First-principles data

When Mg/Ti co-substituted wurtzite GaN with cation-site fractions of 8.33% Mg and 8.33% Ti ((0001) film, -2% biaxial strain, one Ga40Mg4Ti4N48 SQS) is calculated with PBEsol (remark: the same calculation in r2SCAN+rVV10 missed its lab check), the optical permittivity perpendicular to c is 5.99 and the optical permittivity along c is 6.39.
We ran rev-vdW-DF2 on an adatom of Ti on the Se face of free-standing Janus 2H-WSSe monolayer (remark: the same atoms are lower as another defect; not checked against measurements) and found that its binding energy of the free neutral atom to the sheet (positive if bound) is 1.70 eV.
When W in an interstitial position (W_i) in arsenic triselenide (C2/m, No. 12) is calculated with DD-RSH-CAM (remark: a lower state may be missing; a charge may not be stable; this method missed its lab check on levels), the zero phonon line (hole capture at charge +1) is 0.55 eV, the relaxation energy (hole capture at charge +1) is 0.42 eV, the mean phonon energy (hole capture at charge +1) is 11 meV, the lower bound on the Huang Rhys factor (hole capture at charge +1) is 39.3 and the classical barrier to nonradiative capture (hole capture at charge +1) is 0.01 eV.
We ran r2SCAN on an O atom (bonded to 3 In and 1 Zn; 3.67 Å from the defect) at interstitial H (charge +1; as a hydroxyl; nearest metals In at 2.7 Å, In at 2.8 Å, In at 2.9 Å, In at 3.0 Å and In at 3.1 Å) in a-In–Ga–Zn–O with cation ratio In:Ga:Zn = 4:1:1 (remark: not checked against measurements; a learned potential made the glass; includes a lasting rearrangement of the glass; without the cell's charged background, about 0.2 eV higher per unit of positive charge; with the core hole its sign may differ) and found that its initial-state O 1s binding-energy shift (relative to its element's mean in the defect-free film) is 0.10 eV and its initial-state O 1s binding-energy shift (relative to the same atom without the defect) is -0.04 eV.
When P_Cu at the metastable Σ5 (310)[001] STGB in θ-CuAl2 (Γ = 1/0.91 atoms/nm²) is calculated with RPBE (remark: not checked against measurements), the Rice-Wang change in the work of separation per solute atom (negative if embrittling) (solute at its most stable site on either fracture surface) is -0.53 eV.
We ran r2SCAN on a Zn atom (bonded to 3 O and 1 H; to 4 O without the defect; 1.76 Å from the defect) at an O vacancy holding one H (charge -1; as H on metal; the missing O was bonded to 1 In, 1 Ga and 2 Zn; nearest metals Ga at 1.9 Å, Zn at 2.1 Å, In at 2.3 Å, Ga at 2.4 Å and Zn at 2.5 Å) in amorphous InGaZnO4 (cooled at 270 K/ps) (remark: not checked against measurements; a learned potential made the glass; metals trap two of the electrons, and in HSE06 such forms are almost never as stable as charge +1; without the cell's charged background, about 0.2 eV higher per unit of positive charge; with the core hole its sign may differ) and found that its initial-state Zn 1s binding-energy shift (relative to its element's mean in the defect-free film) is 0.66 eV and its initial-state Zn 1s binding-energy shift (relative to the same atom without the defect) is 0.76 eV.
We ran r2SCAN molecular dynamics on the recoil ejection of H from the surface of initially clean Ru(0001) with 1.3 H atoms added per nm² (topmost H, bonded to 3 Ru atoms of the slab, initial velocity along the outward normal, 0.76 nm² supercell, T = 0 K) (remark: this method missed its lab check on differences between elements' cohesive energies) and found that its threshold recoil energy is 2.99 eV and its ratio of the threshold recoil energy to the frozen-atom removal energy is 1.00.
We ran ωB97M-V//r2SCAN+rVV10 on octafluorocyclobutane adsorbed on amorphous HfO2 with 6.7 OH per nm² (not dissociated, surface concentration 0.84E14 cm-2) (remark: not checked against measurements; one small patch, and a learned potential made the glass) and found that its adsorption energy (negative if bound) is -0.68 eV.